Computed values

## V2N in P-31m, Zr impurity, chemical potentials bounded by the elemental phases or spontaneous vacancy formation, competing compounds not considered
DFT (r2SCAN) results
remark: this method missed its lab check
equilibrium activation energy of diffusion by V vacancies, from its most stable site (V-rich): 5.08 eV
equilibrium activation energy of diffusion by V vacancies, from its most stable site (N-rich): 3.44 eV

## the reaction Si3H8* → SiH3SiH2* + SiH3* on Si-terminated tetragonal WSi2(112) precovered with 14.5 Si per nm², 1.24 nm² cell
harmonic transition-state theory on rev-vdW-DF2 results
remark: this method missed its lab check on clean surfaces' barriers; the surface itself rearranges; the layer rearranges into a lower form than its reference; an adsorbed state may be short-lived; the search may have missed a lower arrangement of the layer
log10 of the forward rate constant in s⁻¹ (200 °C): 1.5
log10 of the forward rate constant in s⁻¹ (300 °C): 3.3
log10 of the forward rate constant in s⁻¹ (400 °C): 4.5

## Si in Fd-3m, Be replacing Si at the 90° Lomer dislocation, Burgers vector 1/2⟨110⟩, line along ⟨110⟩, glide plane (001), core structure: 5/7 ring, one defect per 15.4 Å of line
DFT (r2SCAN) results
remark: the crystal between the cell's cores is strongly sheared
distance from Be to its nearest atom (at the core, charge -2): 2.28 Å
Löwdin charge of Be (at the core, charge -2): 1.33 e
distance of its best site from the core's centre (charge -2): 3.1 Å
excess Voronoi volume of its best site in the clean core (charge -2): 20.7 %

## TaN in P-6m2, Br trapped at a vacancy of Ta
PBEsol on rescaled r2SCAN geometries results
remark: not checked against measurements; the small cell strains the interstitial, raising its energy
log10 of the vacancies per host atom needed to trap half of the Br (100 °C): -104.6
log10 of the vacancies per host atom needed to trap half of the Br (400 °C): -58.2
log10 of the vacancies per host atom needed to trap half of the Br (800 °C): -36.6

## indium zinc oxide (amorphous, 2 In per 1 Zn), O atom (neighbours In at 2.07 Å (which has 5 O), In at 2.21 Å (5 O), In at 2.26 Å (6 O), In at 2.28 Å (6 O); 2.63 Å from the defect) at interstitial H (charge -1; as H on metal; nearest metals In at 1.8 Å, In at 1.9 Å, Zn at 2.9 Å, In at 3.0 Å and In at 3.2 Å)
LAK ΔSCF on r2SCAN geometries results
remark: not checked against measurements; a learned potential made the glass; usually not the lowest form at this charge; without the cell's charged background, about 0.2 eV higher per unit of positive charge
core-level O 1s binding-energy shift (relative to its element's mean in the defect-free film): -0.17 eV

## (101) surface of α-cristobalite SiO2 with a single-silanol density of 4.9 nm⁻², etch step (*O)3SiF + HF(g) → (*O)2SiF2 + *OH (HF breaking the Si-O back bond; biaxially strained by -2%), A_cell = 1.57 nm²
r2SCAN+rVV10 results
remark: charges from the smooth valence density
Bader charge of the reacting O atom at the transition state: -1.57 e
Bader charge of the reacting Si atom at the transition state: 3.27 e
Bader charge of the reacting F atom at the transition state: -0.80 e
Bader charge of the reacting H atom at the transition state: 0.69 e

## zinc blende AlN co-doped with 4.17% B and 4.17% La on the cation sites, zero pressure, one Al44B2La2N48 SQS
r2SCAN+rVV10 results
mean Bader charge of Al: 2.49 e
mean Bader charge of La: 1.78 e
mean Bader charge of B: 2.14 e
mean Bader charge of N: -2.44 e

## diamond (C), pair made of a substitutional germanium impurity and a vacancy, charge +1, spin 1/2, about C2h symmetry, nucleus: C with 3 C at 1.51 to 1.52 Å and 1 Ge at 2.04 Å, 2.76 Å from the atom with the most spin, mean of 4 alike
PBEsol on HSE06 geometries results
isotropic ¹³C hyperfine coupling a: 17.8 MHz
axial ¹³C hyperfine coupling b (A∥ = a + 2b): 7.17 MHz
net spin on the atom (in its Voronoi cell): 0.060 electrons

## (001) facet of monoclinic HfO2 hydroxylated to 7.6 bridging OH sites per nm², band of the O-H stretch of hydrogen-bonded OH bonded to two Hf (the 3rd highest in wavenumber of 3 such; one mode per cell) at the reacting site before the step O-H* + (O)2HfCl2* → (O)3HfCl* + HCl (earlier: HfCl4 binds at O-H and loses Cl as HCl, then the grafted group loses Cl as HCl to another O-H; one surface proton had also moved), 1.1 nm² per periodic cell
rev-vdW-DF2 results
mean length of the stretching bonds: 1.015 Å

## the aqueous cleavage of the In-N bond of InCl2(H2O)-NHIn(OH)2(H2O) (a cluster model of InN) by water, 3 further explicit waters, in pure water, hydrolysis
ωB97M-V/C-PCM//B3LYP-D4 results
remark: this method missed its lab check; includes the metal's uptake of water; the metal may hold too few waters; forms with a further bridge, which can be much lower, were left out
Gibbs energy of the reactant complex relative to the separated reactants (25 °C): -56.8 kJ/mol
Gibbs energy of the transition state relative to the separated reactants (In-N breaks and 2 H transfers, 25 °C): 0.8 kJ/mol
Gibbs energy of the product complex relative to the separated reactants (25 °C): -78.7 kJ/mol

## the gas-phase reaction [Ca(OMe)2]2 → 2 Ca(OMe)2
PBE0-D3(BJ) results
remark: not checked against measurements
reaction entropy at 298 K and 1 bar: 169 J/(mol K)

## fifth transition state in the aqueous cleavage of the Si-O bond of SiF2-O in the ring SiF2O(SiH2O) (a cluster model of strained SiO2) by H3PO4, 3 further explicit waters, etchant at 1 mol/L, associative path; at this point: Si-O breaks
ωB97M-V/SMD//B3LYP-D4 results
Si-O Wiberg bond order (bond to the leaving group): 0.22
intrinsic atomic orbital charge on the central Si: 1.95 e
intrinsic atomic orbital charge on the leaving O: -0.89 e